compound	space group	system	theory	mean atomic volume [Å^3/atom]
MgCaSb	I4/mmm, No. 139	-	r2SCAN	26.7
AlBN2	P-4m2, No. 115	-	LDA	7.9
Mo9W2Nb	Immm, No. 71	+0.75% biaxial strain in the (010) plane	HSE06	15.8
AuPS2	Pm, No. 6	-	vdW-DF2	25.2